{"compound": "Al4Pd2Ir", "space_group": "#65", "method": "r²SCAN", "EPC constant λ": 0.285, "conduction-electron mean free path at 300 K [nm]": 14.67}
{"compound": "CdPt2", "space_group": "#164", "system": "in the Pt2Ag lattice", "method": "HSE12", "theoretical energy gap [eV]": 0.00}
{"compound": "Y2KF7", "space_group": "#65", "method": "r²SCAN", "electron effective mass m* [m_0]": 0.61}
{"compound": "ordered Mg0.75Hg0.25S0.5Se0.25Te0.25", "space_group": "#8", "method": "r²SCAN", "highest Γ-point phonon frequency of the simulation cell [cm⁻¹]": 327.6, "energy relative to the composition-weighted average of Hg4S2SeTe and Mg4S2SeTe in their Cm forms [meV/atom]": 31.39}
{"compound": "Zn3PbTeSe3", "space_group": "#6", "method": "HSE", "lattice parameter a [angstrom]": 6.201, "lattice parameter b [angstrom]": 4.224, "cell length c [angstrom]": 8.442, "volumetric mass density [g/cm^3]": 5.811, "nearest-neighbor distance averaged over all atoms [angstrom]": 2.544, "interaxial angle β in the conventional cell [deg]": 97.00}
{"compound": "CuNi2PdSc4", "space_group": "#166", "method": "HSE", "atomic volume [Å3/atom]": 16.7}
{"compound": "Rb2SeI4", "space_group": "I4/mmm", "method": "HSE", "atomic volume [Å3/atom]": 48.7}
{"compound": "Zn2MgSb2", "space_group": "#12", "method": "DFT-LDA", "near-Fermi-level density of states (DOS, window half-width ≈ 0.4 eV) [states/eV per atom]": 0.201}